First-principles data

| compound | system | method | remark | change in adsorbate binding energy from the clean surface (positive = weakened, negative = strengthened) [eV] |
|---|---|---|---|---|
| atomic H adsorbed on Ru(10-15) precovered with 1.2 cymene per nm² | 1.69 nm² cell, cymene: p-cymene | RPBE//rev-vdW-DF2 | the same calculation in rev-vdW-DF2 missed its lab check on clean surfaces; the clean surface's cell may differ in width | -0.21 |
| Al(CH3)3 adsorbed on Al-terminated θ-CuAl2(001) precovered with 1.1 iPr-amd per nm² | 1.83 nm² cell, iPr-amd: N,N'-diisopropylacetamidinate | rev-vdW-DF2 | this method missed its lab check on clean surfaces; the clean surface's cell may differ in width | 0.00 |
| NiCp(NO) adsorbed on Si-terminated NiSi2(111) precovered with 15.6 Ni per nm² | supercell area of 1.15 nm² | optB88-vdW//rev-vdW-DF2 | the same calculation in rev-vdW-DF2 missed its lab check on clean surfaces; it binds differently on the clean surface | -0.73 |
| Si3H8 adsorbed on Ni/Si-terminated NiSi(111) precovered with 1.7 CH2CHCH2 per nm² | 1.16 nm² cell | optB88-vdW//rev-vdW-DF2 | the same calculation in rev-vdW-DF2 missed its lab check on clean surfaces; an adsorbed state may be short-lived | -0.09 |
| Si2Cl6_ad on the mixed Co–Si termination of CoSi(100) already covered by Si adatoms at an areal density of 13.7 nm⁻² | supercell area of 1.17 nm² | r²SCAN+rVV10//rev-vdW-DF2 | the same calculation in rev-vdW-DF2 missed its lab check on clean surfaces; an adsorbed state may be short-lived; the slab's lower magnetic state isn't used; it binds differently on the clean surface | 1.24 |
| CoCl2 adsorbed on the H-precovered (6.6 nm⁻²), Al/Co-terminated CoAl(110) surface | supercell area of 0.91 nm² | rev-vdW-DF2 | this method missed its lab check on clean surfaces; it may split as it lands | 0.31 |
| SiHI2* on Si-terminated tetragonal MoSi2(112) with Cl* preadsorbed at 8.1 nm⁻² | supercell area of 1.24 nm² | optB88-vdW//rev-vdW-DF2 | the same calculation in rev-vdW-DF2 missed its lab check on clean surfaces; the surface itself rearranges; the layer rearranges into a higher form than its reference, and a lower one may exist; an adsorbed state may be short-lived; the layer has a lower arrangement that the search missed; may include a further rebuilding of the surface | 1.66 |
| HCOO on (CH3)3CN-precovered Mo(321) (3.0 (CH3)3CN/nm²) | supercell area of 1.67 nm² | rev-vdW-DF2 | this method missed its lab check on clean surfaces; the layer rearranges into a higher form than its reference, and a lower one may exist; the layer has a lower arrangement that the search missed; the search may have missed a lower arrangement of the layer; the clean surface's cell may differ in width | 0.15 |
| SiH2I(ads) on Mo3Si(110) (Si-term., 3.7 N(CH3)2/nm² preadsorbed) | supercell area of 1.35 nm² | RPBE//rev-vdW-DF2 | the same calculation in rev-vdW-DF2 missed its lab check on clean surfaces; an adsorbed state may be short-lived; the search may have missed a lower arrangement of the layer | 0.43 |
| Al(N(CH3)2)3 adsorbed on Al-terminated RuAl(100) precovered with 11.2 F per nm² | supercell area of 1.61 nm² | optB88-vdW//rev-vdW-DF2 | the same calculation in rev-vdW-DF2 missed its lab check on clean surfaces; the layer rearranges into a higher form than its reference, and a lower one may exist; the search may have missed a lower arrangement of the layer; it binds differently on the clean surface | -0.40 |
| NiCp(NO) adsorbed on Ni-terminated δ-Ni2Si(100) (axes b < a < c) precovered with 15.3 Si per nm² | supercell area of 1.05 nm² | rev-vdW-DF2 | this method missed its lab check on clean surfaces; an adsorbate's ring lies on the surface, and has nearly left its metal; it binds differently on the clean surface | 0.37 |
| IrCl3 on CO-precovered Ir(111) (7.8 CO/nm²) | supercell area of 1.03 nm² | rev-vdW-DF2 | this method missed its lab check on clean surfaces; the layer rearranges into a higher form than its reference, and a lower one may exist; it may split as it lands | 1.26 |
| Si2H6 adsorbed on Si-terminated IrSi(011) (axes b < a < c) precovered with 7.6 Si per nm² | supercell area of 1.57 nm² | rev-vdW-DF2 | this method missed its lab check on clean surfaces; an adsorbed state may be short-lived; it may split as it lands; it binds differently on the clean surface | 0.00 |
| SiH2I2 adsorbed on Si-terminated NbSi2(10-12) precovered with 13.7 Si per nm² | 1.53 nm² cell | RPBE//rev-vdW-DF2 | the same calculation in rev-vdW-DF2 missed its lab check on clean surfaces; an adsorbate has partly split; an adsorbed state may be short-lived; it may split as it lands; the layer has a lower arrangement that the search missed; it binds differently on the clean surface | 0.65 |
| SiH2Cl2 adsorbed on Si-terminated CoSi2(111) precovered with 0.7 iPr-dad per nm² | 1.49 nm² cell, iPr-dad: 1,4-diisopropyl-1,4-diazabutadiene | optB88-vdW//rev-vdW-DF2 | the same calculation in rev-vdW-DF2 missed its lab check on clean surfaces; the clean surface's cell may differ in width | -0.12 |
| CH3CH2OH on CH2CHCH2-precovered Rh(111) (3.0 CH2CHCH2/nm²) | supercell area of 1.01 nm² | optB88-vdW//rev-vdW-DF2 | the same calculation in rev-vdW-DF2 missed its lab check on clean surfaces; it binds differently on the clean surface | 0.11 |
| SiH2CH3 on tetragonal WSi2(112), Si-terminated, precovered with CH3 (4.8 nm⁻²) | supercell area of 1.24 nm² | RPBE//rev-vdW-DF2 | the same calculation in rev-vdW-DF2 missed its lab check on clean surfaces; the surface itself rearranges; an adsorbed state may be short-lived | 1.41 |
| Al(C2H5)3 adsorbed on Al/Sc-terminated Al3Sc(111) precovered with 2.5 Me-amd per nm² | 2.03 nm² cell, Me-amd: N,N'-dimethylacetamidinate | optB88-vdW//rev-vdW-DF2 | the same calculation in rev-vdW-DF2 missed its lab check on clean surfaces; the layer rearranges into a higher form than its reference, and a lower one may exist; the clean surface's cell may differ in width | 0.39 |
| AlI3 adsorbed on Al-terminated Al3Ta(110) precovered with 8.6 CH3O per nm² | 1.4 nm² cell | rev-vdW-DF2 | this method missed its lab check on clean surfaces; an adsorbed state may be short-lived; the layer has a lower arrangement that the search missed; it binds differently on the clean surface | 2.08 |
| Al(CH3)2Cl(ads) on Al3Ti(110) (Al-term., 3.6 N(CH3)2/nm² preadsorbed) | supercell area of 1.4 nm² | optB88-vdW//rev-vdW-DF2 | the same calculation in rev-vdW-DF2 missed its lab check on clean surfaces; an adsorbed state may be short-lived; an adsorbate has partly split; it binds differently on the clean surface | 0.32 |
| Ti(N(CH3)2)3Cp adsorbed on Si-terminated C54-TiSi2(111) precovered with 8.8 Cl per nm² | supercell area of 1.82 nm² | r²SCAN+rVV10//rev-vdW-DF2 | the same calculation in rev-vdW-DF2 missed its lab check on clean surfaces; may include a further rebuilding of the surface; it binds differently on the clean surface | 0.58 |
| Al(C2H5)3 adsorbed on Al/Ni-terminated NiAl(110) precovered with 1.2 acac per nm² | 1.64 nm² cell, acac: acetylacetonate | optB88-vdW//rev-vdW-DF2 | the same calculation in rev-vdW-DF2 missed its lab check on clean surfaces; the clean surface's cell may differ in width | -0.16 |
| Ru/Si-terminated CsCl-type RuSi(110) precovered with 14.4 Si per nm², with SiH3CH3 adsorbed | supercell area of 0.97 nm² | RPBE//rev-vdW-DF2 | the same calculation in rev-vdW-DF2 missed its lab check on clean surfaces; it may split as it lands; it binds differently on the clean surface | 1.02 |